Calculations on Ba2IrB (P2_1/c, monoclinic) with GGA-PBE yield a calculated Eg of 0.00 eV.
With r²SCAN, we obtain for LiGd2S3 (C2/c, monoclinic) a calculated Eg of 0.00 eV.